Task: estimate the optB86b-vdW result for rhombohedral BiAsTe3 (space group #160).
Answer: density ρ 7.09 g cm⁻³ and energy above the convex hull of competing phases 20 meV atom⁻¹

Q: What does r²SCANh give for rhombohedral CdAlSbTe (space group #160) (no spin)?
A: The density ρ is 4.91 g cm⁻³.

Q: What does DFT-r2SCAN give for Sc2AsSe (space group C2/m)?
A: The density ρ is 4.95 g cm⁻³, the energy above the convex hull of competing phases is 7 meV atom⁻¹, the cohesive energy of the solid is 5.12 eV per atom and the DOS(EF) is 0.41 per eV per atom.

Task: estimate the DFT-r2SCAN result for monoclinic BaAlO(BO3) (space group #15) (no spin).
Answer: density ρ 3.74 g cm⁻³ and cohesive energy of the solid 6.42 eV per atom

Q: What does DFT-r2SCAN give for orthorhombic LaPtSi2 (space group #63)?
A: The density ρ is 8.22 g cm⁻³, the energy above the convex hull of competing phases is -23 meV atom⁻¹ and the DOS(EF) is 0.33 per eV per atom.

Task: estimate the DFT-r2SCAN result for hR24-WB3.
Answer: density ρ 9.82 g cm⁻³, energy above the convex hull of competing phases -23 meV atom⁻¹, cohesive energy of the solid 6.95 eV per atom and DOS(EF) 0.09 per eV per atom

Q: What does DFT-r2SCAN give for hexagonal Hf2CdN (space group #194)?
A: The density ρ is 11.97 g cm⁻³, the energy above the convex hull of competing phases is 9 meV atom⁻¹, the cohesive energy of the solid is 5.66 eV per atom and the DOS(EF) is 0.33 per eV per atom.

Task: estimate the DFT-r2SCAN result for Nb4Cr2Si5 (space group Ibam).
Answer: density ρ 6.42 g cm⁻³, energy above the convex hull of competing phases 21 meV atom⁻¹, cohesive energy of the solid 5.61 eV per atom and DOS(EF) 0.57 per eV per atom
In experiments on it, the density is 6.41 g/cm³ (Si5V6 type, X-ray density, X-ray diffraction).

Q: What does r²SCAN+rVV10 give for β-Ba(OH)2?
A: The density ρ is 4.68 g cm⁻³, the energy above the convex hull of competing phases is -73 meV atom⁻¹ and the cohesive energy of the solid is 4.50 eV per atom.
In the lab, it shows a density of 4.495 g/cm³ (monoclinic).

Q: What does DFT-r2SCAN give for tetragonal V3Si (space group #86)?
A: The density ρ is 5.62 g cm⁻³, the energy above the convex hull of competing phases is 126 meV atom⁻¹, the cohesive energy of the solid is 5.05 eV per atom and the DOS(EF) is 0.66 per eV per atom.
As measured, V3Si (Pm-3n) has a density of 5.62 g/cm³.

Q: What does DFT-r2SCAN give for Cu2HgSiSeS3 (space group Cm)?
A: The density ρ is 5.52 g cm⁻³, the energy above the convex hull of competing phases is 30 meV atom⁻¹ and the cohesive energy of the solid is 3.49 eV per atom.

Q: What does DFT-HSE06 give for tetragonal SrNdCrO4 (space group #107)?
A: The density ρ is 6.40 g cm⁻³ and the energy above the convex hull of competing phases is -12 meV atom⁻¹.